Zr2AsS (space group R3m) was studied in r2SCAN, where its root-mean-square Fermi velocity equals 3.98 10⁵ m/s, its plasma frequency along a equals 3.06 eV, its plasma frequency along b equals 3.06 eV and its plasma frequency along c equals 4.40 eV.

Ni3Si4 (space group R-3m, no. 166) was studied in r2SCAN, where its root-mean-square Fermi velocity equals 8.55 10⁵ m/s, its plasma frequency along a equals 7.43 eV, its plasma frequency along b equals 7.43 eV and its plasma frequency along c equals 4.73 eV.

Within r2SCAN, K5Bi2Sb2 (space group C2/m, no. 12) is found to have a root-mean-square Fermi velocity of 3.19 10⁵ m/s, a plasma frequency along a of 0.50 eV, a plasma frequency along b of 1.85 eV and a plasma frequency along c of 0.70 eV.

Y2Cu2Sn (space group P4/mbm, no. 127) was studied in r2SCAN, where its root-mean-square Fermi velocity equals 4.84 10⁵ m/s, its plasma frequency along a equals 2.80 eV, its plasma frequency along b equals 2.80 eV and its plasma frequency along c equals 5.53 eV.